Calculated properties

At the r2SCAN+U level, Ni₆SiO₈ in Fm-3m shows a largest site-resolved magnetic moment of 1.66 Bohr magnetons, a μ_0M_s of 0.00 T and a FM stabilisation energy against the most favourable competing order of -96.2 meV per magnetic atom.

At the r2SCAN+rVV10 level, the lanthanum iridium antimonide La₃IrSb₅ in P6₃/mcm (remark: the magnetic order is undecided) shows a largest site-resolved magnetic moment of 0.29 Bohr magnetons, a μ_0M_s of 0.02 T, an unsigned degree of spin polarisation at E_F of 4 % and a FM stabilisation energy against the most favourable competing order of 1 meV per magnetic atom.

At the r2SCAN+rVV10 level, CrMoAs₂₂Te₁₂Se₂₄ in P1 (remark: the magnetic order is undecided) shows a largest site-resolved magnetic moment of 2.98 Bohr magnetons, a μ_0M_s of 0.05 T and a FM stabilisation energy against the most favourable competing order of 0.0 meV per magnetic atom.

According to r2SCAN meta-GGA, AgRu(SO₄)₂ in C2/m has a largest site-resolved magnetic moment of 0.62 Bohr magnetons, a μ_0M_s of 0.00 T and a FM stabilisation energy against the most favourable competing order of -16 meV per magnetic atom.